Crystal, Case, Method, Remark, Result
adsorbed CH2CCH → adsorbed CH2CC + adsorbed H on θ-CuAl2(101) with Al/Cu termination, -, optB88-vdW//rev-vdW-DF2, not checked against measurements, energy of reaction with all species adsorbed separately 0.45 eV
CH3F* scission to CH3* + F* on Si-terminated ZrSi2 (021) (axis convention c < a < b), -, optB88-vdW//rev-vdW-DF2, not checked against measurements, energy of reaction with all species adsorbed separately -2.62 eV
otherwise H-covered Si(001)-2×1, "reaction CH3* + H* → CH4(g) (recombinative desorption) at facing atoms of two dimer rows (Si-CH3 and Ge-H), 2.36 nm² cell", RPBE//r2SCAN+rVV10, not checked against measurements, "ΔE_rxn (to separated products) 1.43 eV; reaction energy to the bound products, pre-desorption 1.51 eV; energy of desorption of the volatile reaction product -0.09 eV"
decomposition of adsorbed OC(O)CC(O)O to adsorbed CC(O)O and adsorbed CO2 on the Ir(100) surface, -, r2SCAN+rVV10//rev-vdW-DF2, not checked against measurements, energy of reaction with all species adsorbed separately 0.26 eV
α-cristobalite SiO2 cut along the (101) plane and hydroxylated to 4.9 Q³ Si–OH groups per nm², "etch step (*NH)SiF(CH3)2 + HF(g) + NH3(g) → *NH2 + NH3(g) + SiF2(CH3)2(g) (HF breaking the last Si-N back bond, with NH3 as the proton's relay), supercell cross-section 1.63 nm²", HSE06-D3(BJ)//r2SCAN+rVV10 with a ωB97M-V cluster correction, not checked against measurements, energy of the separated products relative to the separated reactants -0.49 eV; ΔE (separated reactants → adsorbed products) -1.23 eV; total desorption energy of the two gaseous products 0.73 eV
amorphous Hf2Si2O5N2, "reaction Si-N + HCl → Si-Cl + H-N of one molecule with one Si-N bond, at one 1.7 Å bond picked as typical, with the attacked Si bonded to 2 O and 2 N, and the leaving N to 3 Si at angles of 122° and 123° to the bond", r2SCAN+rVV10, this method missed its lab check on reaction energies; a learned potential made the glass; other bonds change too; the search is unsure in glasses with a metal; the molecule splits at another bond first, reaction energy relative to the gas-phase molecule and the pristine glass (negative = exothermic) 2.77 eV
the reaction CH3CH(CH3)O* → CH3C(CH3)O* + H* on Pt(111), -, RPBE//rev-vdW-DF2, not checked against measurements, energy of reaction with all species adsorbed separately -0.82 eV
the reaction O2* → 2 O* on Ru(10-15) precovered with 1.2 dmpd per nm², "1.69 nm² cell, dmpd: 2,4-dimethylpentadienyl", optB88-vdW//rev-vdW-DF2, not checked against measurements; an adsorbed state may be short-lived; it may split as it lands, energy of reaction with all species adsorbed separately -3.48 eV
Al(C2H5)2Cl* dissociating to Al(C2H5)Cl* + C2H5* on Al/Cu-terminated η2 CuAl(001) in the b < c < a axis convention, -, rev-vdW-DF2, this method puts whole depositions too far uphill, energy of reaction with all species adsorbed separately -0.20 eV
reaction Al(CH3CH(CH2)CH3)2(dmap)* → Al(CH3CH(CH2)CH3)2* + dmap* on Al-terminated NiAl(100), dmap: 1-dimethylamino-2-propoxide, RPBE//rev-vdW-DF2, this method puts whole depositions too far uphill, energy of reaction with all species adsorbed separately -0.45 eV
clean GaP(110), "reaction Be (adatom) + Ga (top layer) → Be (top layer) + Ga (adatom) (an adatom's exchange into the top layer), 1.25 nm² cell", RPBE//r2SCAN+rVV10, not checked against measurements, ΔE_rxn -1.33 eV
reaction AlH(EtCp)* → AlH* + (EtCp)* on Al/Ru-terminated RuAl(110), -, rev-vdW-DF2, "this method puts whole depositions too far uphill; an adsorbate's ring lies on the surface, and has nearly left its metal", energy of reaction with all species adsorbed separately -0.09 eV